DFT results

At the PET-OMAD-S+D3(BJ) (machine-learned potential) level, MoSTe in R3m (at 4 GPa) (remark: without LO-TO splitting) shows a highest optical phonon frequency at Γ of 430 cm^-1.

According to r2SCAN+SOC, a 2D sheet of GaS (remark: without LO-TO splitting) has a highest optical phonon frequency at Γ of 363 cm^-1.

According to PBE, beta-brass (CuZn) in Pm-3m (remark: without LO-TO splitting) has a highest optical phonon frequency at Γ of 196 cm^-1.

According to PET-OMAD-S+D3(BJ) (machine-learned potential), W2MoSi6 in C222 (+1% biaxial strain in the (001) plane) (remark: without LO-TO splitting) has a highest optical phonon frequency at Γ of 432 cm^-1.

According to PBEsol, TiMoN₂ in No. 164 (remark: without LO-TO splitting) has a highest optical phonon frequency at Γ of 622 cm^-1.

According to PBE, HCdOCl in No. 186 (remark: without LO-TO splitting) has a highest optical phonon frequency at Γ of 3646 cm^-1.

According to PBEsol, C15 ScAl₂ (remark: without LO-TO splitting) has a highest optical phonon frequency at Γ of 474 cm^-1.

According to PBEsol, Mg₂SO in No. 123 (biaxially strained by +1% in the (001) plane) (remark: without LO-TO splitting) has a highest optical phonon frequency at Γ of 496 cm^-1.

According to r2SCAN, NiAs-type TiSe in No. 194 (remark: without LO-TO splitting) has a highest optical phonon frequency at Γ of 264 cm^-1.

At the PET-OMat-S (machine-learned potential) level, NiCoIn in No. 194 (remark: without LO-TO splitting) shows a highest optical phonon frequency at Γ of 250 cm^-1.

At the MACE-MPA-0 (machine-learned potential) level, HfTi2C3 in I4/mmm (remark: without LO-TO splitting) shows a highest optical phonon frequency at Γ of 663 cm^-1.

At the PBEsol level, rock-salt BaTe in No. 225 (remark: without LO-TO splitting) shows a highest optical phonon frequency at Γ of 96 cm^-1.